Computed values

## Ta₃Mn₃Ir₃Al₂Tl (space group Imm2)
HSE06 results
computed band gap E_g: 1.0 eV